First-principles data

With r2SCAN+rVV10, we obtain for Mg2ZnBeTe4 (magnesium zinc beryllium telluride) (Pc, monoclinic) a lightest principal electron mass of 0.52 m0, an electron effective mass in the heaviest direction of 0.64 m0, an energy separation to the next conduction band at the CBM of 0.06 eV, a smallest vertical gap to the next band up among states near the conduction band edge of 0.00 eV, an energy separation between the CBM and the opposite-spin conduction band edge of 0.00 eV and a mh* along the lightest direction of 0.90 m0.
With r2SCAN+rVV10, we obtain for MgCdTe2 (magnesium cadmium telluride) (Pna2_1, orthorhombic) a lightest principal electron mass of 0.15 m0, an electron effective mass in the heaviest direction of 0.19 m0, an energy separation to the next conduction band at the CBM of 0.53 eV, a smallest vertical gap to the next band up among states near the conduction band edge of 0.46 eV, an energy separation between the CBM and the opposite-spin conduction band edge of 0.00 eV and a mh* along the lightest direction of 1.07 m0.
With r2SCAN+rVV10, we obtain for CdBeTe2 (cadmium beryllium telluride) (Pna2_1, orthorhombic) a lightest principal electron mass of 0.19 m0, an electron effective mass in the heaviest direction of 1.34 m0, an energy separation to the next conduction band at the CBM of 0.02 eV, a smallest vertical gap to the next band up among states near the conduction band edge of 0.00 eV, an energy separation between the CBM and the opposite-spin conduction band edge of 0.00 eV and a mh* along the lightest direction of 0.50 m0.
Calculations on SrB5C2N2H3 (Cmc2_1, orthorhombic) with a calculation of effective masses (r2SCAN on HSE06's structure, without spin-orbit coupling) yield a lightest principal electron mass of 0.37 m0, an electron effective mass in the heaviest direction of 1.21 m0, a conduction-band density of states effective mass of 0.97 m0, an energy separation to the next conduction band at the CBM of 1.28 eV, a smallest vertical gap to the next band up among states near the conduction band edge of 1.04 eV and an energy separation between the CBM and the opposite-spin conduction band edge of 0.00 eV.
With r²SCAN, we obtain for PbGd15O24 (lead gadolinium oxide) (R-3, rhombohedral) a lightest principal electron mass of 4.96 m0, an electron effective mass in the heaviest direction of 5.12 m0, an energy separation to the next conduction band at the CBM of 2.02 eV, a smallest vertical gap to the next band up among states near the conduction band edge of 1.87 eV, an energy separation between the CBM and the opposite-spin conduction band edge of 0.01 eV and a mh* along the lightest direction of 11.67 m0.
With r²SCAN, we obtain for PdCd7Ag16Si8Se24S8 (Cm, monoclinic) a lightest principal electron mass of 0.57 m0, an electron effective mass in the heaviest direction of 1.17 m0, an energy separation to the next conduction band at the CBM of 1.92 eV, a smallest vertical gap to the next band up among states near the conduction band edge of 1.61 eV, an energy separation between the CBM and the opposite-spin conduction band edge of 0.00 eV and a mh* along the lightest direction of 0.61 m0.